{"formula": "Pca2₁ ZrO2 with 3.12% Zn on cation sites, compensated by vacancies on 1.56% of O sites", "case": "biaxially strained (+2%) (111) film, single Zr31ZnO63 SQS, coherent polarization reversal through the tetragonal structure", "xc": "r2SCAN+rVV10", "average anion displacement during polarization switching, measured against the cations [Å]": 0.478, "effective charge of an anion over its travel [e]": -1.96}
{"formula": "polar orthorhombic (Pca21) Hf0.5Zr0.5O2 with Ce on 12.5% of the cation sites", "case": "(001) film at 0% biaxial strain, one quasi-random Hf14Zr14Ce4O64 cell, uniform polarization reversal with the polar and spacer layers swapping roles", "xc": "r2SCAN+rVV10", "average anion displacement during polarization switching, measured against the cations [Å]": 0.533, "effective charge of an anion over its travel [e]": -1.94}
{"formula": "polar orthorhombic (Pca21) Hf0.5Zr0.5O2 with Ba on 3.12% of the cation sites and W on 3.12% of the cation sites", "case": "stress-free, one quasi-random Hf15Zr15BaWO64 cell, uniform polarization reversal with oxygen crossing the cation planes, through Pbcm", "xc": "r2SCAN+rVV10", "average anion displacement during polarization switching, measured against the cations [Å]": 0.700, "effective charge of an anion over its travel [e]": -2.04}
{"formula": "polar orthorhombic (Pca21) ZrO2 with La on 6.25% of the cation sites and Nb on 6.25% of the cation sites", "case": "(001) layer under equibiaxial strain of +2%, one Zr28La2Nb2O64 special quasi-random cell, domain-wall-free switching with interchange of spacer and polar sublayers", "xc": "r2SCAN+rVV10", "average anion displacement during polarization switching, measured against the cations [Å]": 0.491, "effective charge of an anion over its travel [e]": -1.89}
{"formula": "ZrO2:N,Cl in the polar Pca21 orthorhombic phase, 3.12% N and 3.12% Cl anion-site substitution", "case": "Zr32O60N2Cl2 simulation cell under stress-free conditions, homogeneous 180° switching through the Pbcm structure with oxygen crossing the metal-atom planes", "xc": "r2SCAN+rVV10", "average anion displacement during polarization switching, measured against the cations [Å]": 0.674, "effective charge of an anion over its travel [e]": -2.00}
{"formula": "Pca21 ZrO2 with S replacing 3.12% of the anions", "case": "zero stress, Zr32O62S2 supercell, homogeneous switching with the polar and spacer layers exchanging roles", "xc": "r2SCAN+rVV10", "average anion displacement during polarization switching, measured against the cations [Å]": 0.599, "effective charge of an anion over its travel [e]": -1.97}
{"formula": "Pca2₁ Hf0.5Zr0.5O2 with 3.12% Ba on cation sites, compensated by vacancies on 1.56% of O sites", "case": "biaxially strained (+2%) (001) film, single Zr16Hf15BaO63 SQS, coherent polarization reversal through the tetragonal structure", "xc": "r2SCAN+rVV10", "remark": "the tetragonal structure is no minimum here, so the path may pass by others", "average anion displacement during polarization switching, measured against the cations [Å]": 0.472, "effective charge of an anion over its travel [e]": -1.88}
{"formula": "Pca2₁ ZrO2 with 6.25% La on cation sites, compensated by vacancies on 1.56% of O sites", "case": "(111) layer under equibiaxial strain of -3%, one Zr30La2O63 special quasi-random cell, domain-wall-free switching with interchange of spacer and polar sublayers", "xc": "r2SCAN+rVV10", "average anion displacement during polarization switching, measured against the cations [Å]": 0.548, "effective charge of an anion over its travel [e]": -1.98}
{"formula": "polar orthorhombic (Pca21) HfO2 with C on 1.56% of the anion sites and compensating vacancies on 1.56% of the O sites", "case": "stress-free, Hf32CO62 cell, uniform polarization reversal with oxygen crossing the cation planes, through Pbcm", "xc": "r2SCAN+rVV10", "average anion displacement during polarization switching, measured against the cations [Å]": 0.739, "effective charge of an anion over its travel [e]": -2.11}